Within r2SCAN+rVV10, the reaction N-H* + Hf(MeCp)2Me(OMe) → N-Hf(MeCp)2(OMe)* + CH4 (Hf(MeCp)2Me(OMe) = methoxo(methyl)bis(methylcyclopentadienyl)hafnium) on amorphous Si3N4 with 4.3 NH2 and 4.3 NH per nm² (1.16 nm² cell) (remark: one patch of a glass that a learned potential made; the slab has a lower form) is found to have a dTS(H–C) of the bond formed in the reaction of 1.43 Å, a dTS(Hf–N) of the bond formed in the reaction of 2.32 Å, a dTS(N–H) of the bond cleaved in the reaction of 1.28 Å, a dTS(Hf–C) of the bond cleaved in the reaction of 2.67 Å and a lower limit of the transition-state imaginary frequency of 1189 cm-1.

Within r2SCAN+rVV10, the reaction Si-H* + Mo(C6H6)2 → Si-Mo(C6H6)(C6H6·H)* on Si(100)-(2×1) with two H per dimer, one on each dimer atom (1.18 nm² cell) is found to have a dTS(H–C) of the bond formed in the reaction of 1.16 Å, a dTS(Mo–Si) of the bond formed in the reaction of 3.97 Å, a dTS(Si–H) of the bond cleaved in the reaction of 2.77 Å and a lower limit of the transition-state imaginary frequency of 339 cm-1.

Within r2SCAN+rVV10, the reaction O-H* + BuCHCH2 → O-(BuCHCH2·H)* (BuCHCH2 = 1-hexene) on a-Al2O3 with an OH site density of 7.2 sites/nm² (1.11 nm² cell) (remark: one patch of a glass that a learned potential made; the slab has a lower form) is found to have a dTS(H–C) of the bond formed in the reaction of 1.36 Å, a dTS(C–O) of the bond formed in the reaction of 2.22 Å, a dTS(O–H) of the bond cleaved in the reaction of 1.25 Å, a lower limit of the transition-state imaginary frequency of 852 cm-1 and a zero-point energy correction to the transition-state energy relative to the separated reactants of -0.05 eV.

The reaction Ru(C5H5)* + H2 → RuH* + CpH on amorphous SiO2 with 4.1 OH per nm², carrying the product of O-H* + RuCp2 → O-Ru(C5H5)* + CpH (1.45 nm² cell) was studied in r2SCAN+rVV10 (remark: a structure isn't fully relaxed; one patch of a glass that a learned potential made; the precursor's own reaction is doubtful; the slab has a lower form), where its dTS(H–C) of the bond formed in the reaction equals 1.10 Å, its dTS(Ru–H) of the bond formed in the reaction equals 1.58 Å, its interatomic H–H distance at the TS for a bond that breaks equals 3.10 Å, its smallest of the 5 scissile ruthenium–carbon bond distances at the transition state equals 2.12 Å, its longest of the 5 scissile Ru–C bond lengths in the TS geometry equals 2.52 Å and its lower limit of the transition-state imaginary frequency equals 257 cm-1.

The reaction O-H* + ZnMe2 → O-ZnMe* + CH4 (first ligand exchange) on hydroxylated β-Ga2O3(010) surface (5.8 terminal OH nm⁻², 5.8 bridging OH nm⁻²) (1.37 nm² cell) was studied in r2SCAN+rVV10, where its d(H–C) at the TS (bond formed) equals 1.44 Å, its d(Zn–O) at the TS (bond formed) equals 2.92 Å, its TS bond length of the O–H bond that is cleaved equals 1.21 Å, its TS bond length of the Zn–C bond that is cleaved equals 2.14 Å and its lower limit of the transition-state imaginary frequency equals 954 cm-1.

Within r2SCAN+rVV10, the reaction O-H* + RuCp2 → O-Ru(C5H5)* + CpH (RuCp2 = bis(cyclopentadienyl)ruthenium) on hydroxylated monoclinic ZrO2 (-111) surface with a bridging OH density of 4.5 nm⁻² (1.33 nm² cell) is found to have a dTS(H–C) of the bond formed in the reaction of 1.15 Å, a dTS(Ru–O) of the bond formed in the reaction of 2.88 Å, a dTS(O–H) of the bond cleaved in the reaction of 1.73 Å, a smallest of the 5 scissile ruthenium–carbon bond distances at the transition state of 2.19 Å, a longest of the 5 scissile Ru–C bond lengths in the TS geometry of 2.38 Å and a lower limit of the transition-state imaginary frequency of 237 cm-1.

Within r2SCAN+rVV10, the reaction O-H* + HfCp2Me2 → O-Hf(C5H5)2Me* + CH4 (HfCp2Me2 = bis(cyclopentadienyl)dimethylhafnium) on a-TiO2 with an OH site density of 4.1 sites/nm² (1.46 nm² cell) (remark: one patch of a glass that a learned potential made) is found to have a dTS(H–C) of the bond formed in the reaction of 1.35 Å, a dTS(Hf–O) of the bond formed in the reaction of 3.20 Å, a dTS(O–H) of the bond cleaved in the reaction of 1.26 Å, a dTS(Hf–C) of the bond cleaved in the reaction of 2.38 Å, a lower limit of the transition-state imaginary frequency of 1016 cm-1 and a zero-point energy correction to the transition-state energy relative to the separated reactants of -0.01 eV.